crystal, system, functional, remark, result
amorphous Si3N4 with 4.3 F and 4.3 NH per nm², surface N atom (bonded to 3 Si; 3.1 Å below the surface's top heavy atom), PBEsol ΔSCF on r2SCAN+rVV10 geometries, "its lab check passed, but had no case like this; one small patch, and a learned potential made the glass; the surface is metastable, as it has a lower form", N 1s XPS binding energy on the vacuum scale with single-line experimental calibration 402.28 eV
"silanol-terminated SiO2 (α-cristobalite, (101) face) with 4.9 single ≡Si–OH sites per nm²", "N atom (in C10H26HfN3; bonded to H, C and Hf; accepting an H bond from O) of the adsorbed product of the step O-Hf(NEt2)3* → O-Hf(NHEt)(NEt2)2* + CH2=CH2 (earlier: Hf(NEt2)4 binds at O-H and loses NEt2 as HNEt2), adsorbed at a surface density of 0.61 × 10¹⁴ per cm²", HSE06 ΔSCF on r2SCAN+rVV10 geometries, "its lab check passed, but had no case like this; the product may have lower forms", "N 1s binding energy (referenced to the vacuum level of the adsorbate-free surface, calibrated to one measured line) 403.13 eV"